## VRuCo2 (#123)
PBEsol results
density of states within about 0.2 eV of the Fermi level: 0.983 states/eV per atom
mean Fermi velocity: 3.320 10⁵ m/s
shear modulus (Hill average): 152.2 GPa
Young's modulus (Hill average): 387.7 GPa
elastic constant C11: 405.4 GPa
elastic constant C12: 245.9 GPa

## ZnGa2S2TeSe (P1)
PBEsol results
volume: 23.7 Å³ per atom

## C8H10FNO (#2)
r²SCAN+D3(BJ) results
volume: 8.4 Å³ per atom

## C10H6O6 (#15), at 3 GPa
r²SCAN+D3(BJ) results
remark: doubtful
hole mass (harmonic mean over directions): 1.874 m_e